At the r²SCAN+rVV10 level, the reaction Zr(NMe2)4 → C8H23N4Zr* + H* (by C-H scission; Zr(NMe2)4 = tetrakis(dimethylamido)zirconium) at a full inhibitor layer of acetylacetone (enol) (bound by Hacac → C5H7O2* + ½ H2; 2.7 per nm²) on bare W(110) (1.48 nm² cell) (remark: an unconfirmed saddle) shows a Bader charge of the reacting W atom at the transition state of 0.20 e, a Bader charge of the reacting C atom at the transition state of 0.59 e and a Bader charge of the reacting H atom at the transition state of -0.33 e.